Computed values

Calculations on a (111) slab of CoNa2F4 (Pbam, no. 55) with DFT (r2SCAN) yield an ionization energy of 4.4 eV.

Calculations on a (114) slab of AlGa3Sb2As2 (P-4m2, no. 115) with r²SCAN+rVV10 yield an ionization energy of 5.0 eV.

Calculations on a (001) slab of Sn2ZnCdCs4 (P42/m, no. 84) with r²SCAN+rVV10 yield an ionization energy of 1.7 eV.

Calculations on a (11-20) slab of ZrBe4SrO7 (P63mc, no. 186) with DFT (r2SCAN) yield an ionization energy of 7.1 eV.

With r²SCAN+rVV10, we obtain for a (001) slab of PtSiS3 (C2/m, no. 12) an ionization energy of 6.0 eV.

Calculations on a (010) slab of Zn3CaO4 (Pmn21, no. 31) with DFT (r2SCAN) yield an ionization energy of 4.5 eV.

With DFT (r2SCAN), we obtain for the (11-24) surface of Ba2Sn (P63/mmc) an ionization energy of 2.5 eV.